At the DFT (r2SCAN) level, Ru6ZnGaSn4 (space group P6/mmm) shows a calculated VBM–CBM gap of 0.00 eV.